Simulation summary

crystal; system; functional; remark; initial-state part of the I 3d5/2 shift (relative to I bonded to Si in gaseous SiI4, after adding the adsorbate-free surface's work function) [eV]
bare TiN (100) substrate; "I atom (in I3Si; bonded to Si) of reacted SiI4 (split into I3Si (on Ti) and I (on Ti)), surface concentration Γ = 0.86 nm⁻²"; r²SCAN ΔSCF on r²SCAN+rVV10 geometries; "not checked against measurements; other products may be lower"; -1.84